DFT results

[DFT-r2SCAN] amorphous InGaZnO4 (cooled at 3 K/ps), Zn atom (neighbours O at 1.93, 1.98 and 1.99 Å; nearest metal Ga at 2.99 Å; 2.12 Å from the defect) at an O vacancy (charge +1; the missing O was bonded to 1 In, 1 Ga and 2 Zn; nearest metals Ga at 1.8 Å, Zn at 2.1 Å, Zn at 2.5 Å, In at 2.6 Å and Ga at 3.5 Å) (remark: not checked against measurements; a learned potential made the glass; it may ionize in a larger cell; the isotropic part lacks core polarization; this form is never the stable one in HSE06): ⁶⁷Zn Fermi contact coupling constant = 166 MHz, ⁶⁷Zn hyperfine tensor eigenvalue closest to zero = 158 MHz, principal value of A(⁶⁷Zn) with the second-largest magnitude = 159 MHz, ⁶⁷Zn hyperfine tensor eigenvalue of greatest magnitude = 181 MHz